At the DD-r2SCAN level, an In atom occupying a Zn lattice site neighboring a Cl atom occupying a Se lattice site in cubic zinc(II) selenide (lowest-energy configuration for each charge state) (remark: not checked against measurements) shows a relaxation volume (charge 0) of 11.4 Å³, a slope of the formation energy with tensile biaxial strain in the (001) plane (charge 0, minimum over orientations) of -80 meV/%, a slope of the formation energy with tensile biaxial strain in the (001) plane (charge 0, maximum over orientations) of 42 meV/%, a slope of the formation energy with tensile strain under uniaxial stress along [110] (charge 0, minimum over orientations) of -46 meV/% and a slope of the formation energy with tensile strain under uniaxial stress along [110] (charge 0, maximum over orientations) of 59 meV/%.

According to DD-r2SCAN, a Ge atom occupying a Si lattice site neighboring a F atom occupying an O lattice site in low quartz (silicon dioxide) (lowest-energy configuration for each charge state) (remark: not checked against measurements) has a relaxation volume (charge 0) of 20.9 Å³.

At the DFT-HSE06 level, a N-site vacancy neighboring a B atom occupying a Si lattice site in disilicon dinitride oxide [Cmc21, no. 36] (lowest-energy configuration for each charge state) (remark: not checked against measurements) shows a relaxation volume (charge 0) of -10.9 Å³, a slope of the formation energy with tensile biaxial strain in the (001) plane (charge 0) of 111 meV/% and a slope of the formation energy with tensile strain under uniaxial stress along [100] (charge 0) of 46 meV/%.

According to DFT-r2SCAN, the bound H–vacancy pair, with the vacancy on the Si site, in tantalum disilicide [P6222, no. 180] (2 Ta and 2 Si around the hydrogen atom) (remark: rough, from a coarse k-mesh) has a relaxation volume of -0.8 Å³.